{"formula": "InPbS", "sg": "R-3m", "case": "at 2 GPa", "xc": "r²SCAN", "N(E) within ~0.2 eV of EF [states/eV per atom]": 0.516}